{"formula": "NbWV2O8", "sg": "P2/m", "xc": "MACE-MPA-0 (machine-learned potential)", "remark": "doubtful: it relaxed to a cell whose proportions differ from the given one's by over 8%", "lowest optical phonon frequency at Γ (imaginary shown as negative) [cm⁻¹]": -153.9}
{"formula": "Ga₂BP₃", "sg": "Imm2", "xc": "GGA-PBEsol", "lowest optical phonon frequency at Γ (imaginary shown as negative) [cm⁻¹]": 102.6}